Computed values

With PET-MAD-S 1.6 (machine-learned potential), we obtain for a neutral Al vacancy in ScAgCuAl (F-43m) (32-atom cell, from the pure elements) a formation energy of 2.1 eV.
Calculations on tetragonal CdMg₂O₄Zn(100) surface (I-42m) (4.7 Å film) with LDA (remark: doubtful: it includes the strain energy of another functional's geometry) yield a specific surface energy of 2.5 J/m^2.
With r²SCAN, we obtain for ScIn2N3 (P3m1) a cell length a of 3.518 Å, a cell length c of 8.544 Å, a ρ of 5.742 g/cm^3, a mean NN distance of 2.133 Å and a shortest nearest-neighbor distance of 2.094 Å.
Calculations on the (010) surface of Sr2ZnNAs (P21/m) (8.0 Å film) with N12-SX yield a calculated min. direct gap of 1.552 eV.